Simulation summary

| Crystal | Case | Method | Remark | Result |
|---|---|---|---|---|
| AlN | Fe_Al, charge 0, spin 5/2, about C3v symmetry, nucleus: N with 3 Al at 1.88 to 1.89 Å and 1 Fe at 1.95 Å, 1.95 Å from the atom with the most spin, mean of 3 alike | r2SCAN on HSE06 geometries | in a test radical the isotropic part was over 25% off the all-electron value | a_iso(¹⁴N) 4.83 MHz; dipolar hyperfine coupling T of ¹⁴N (A∥ = A_iso + 2T) 0.93 MHz |
| cubic BN | (V_B–C_N) defect complex, charge -1, spin 1/2, about Cs symmetry, nucleus: N with 4 B at 1.56 to 1.59 Å, 2.48 Å from the atom with the most spin, mean of 2 alike | DD-PBE0 on HSE06 geometries | - | a_iso(¹⁴N) 5.48 MHz; dipolar hyperfine coupling T of ¹⁴N (A∥ = A_iso + 2T) 1.95 MHz; quadrupolar coupling constant C_Q for nitrogen-14 0.05 MHz; local spin population from Voronoi analysis 0.030 electrons |